First-principles data

Formula  Symmetry  System  Theory  Remark  Result
CoRh3S8  R-3m  -  PBEsol+DMFT  -  long-time d-shell moment in the paramagnet (maximum over sites) 0.162 μB; maximum equal-time d-shell moment 1.342 μB; QP mass enhancement 1.074
Ta2CO  P-3m1  -  OFR2  -  D(E) averaged from about 0.2 eV below to about 0.2 eV above E_F 0.363 states/eV per atom
LaCo2Ga  R-3m  -  MACE-MPA-0 (machine-learned potential)  doubtful: it relaxed to a cell whose proportions differ from the given one's by over 8%  C44 21.46 GPa; Hill-averaged Poisson ratio 0.309; v_L (polycrystal) 4.290 km/s; shear sound speed (polycrystalline) 2.257 km/s; Debye temperature (elastic) 283.6 K
ordered Sr0.5Ca0.5SnTe1.5S0.5  Pm  -  hybrid DFT (HSE06)  -  harmonic mean of the directional hole effective masses 0.376 m_e; alloy formation enthalpy from the P2/m parent compounds SrCaSn2Te4 and SrCaSn2S4 25.24 meV atom⁻¹
Ca2MgSe3  P-3m1  -  DFT (PBEsol)  -  computed smallest direct gap 2.719 eV
Ba2YZrO6  C2/m  ε_biax = +1.2% in the (001) plane  hybrid DFT (HSE06)  -  volume 16.0 Å3/atom
ordered Mg0.5Zn0.5Hf1.25Zr0.75  Imm2  -  vdW-DF2  -  volume 22.4 Å3/atom
3R-MoSe2  R3m  -  PBEsol+DMFT  -  long-time d-shell moment in the paramagnet (maximum over sites) 0.036 μB; maximum equal-time d-shell moment 1.756 μB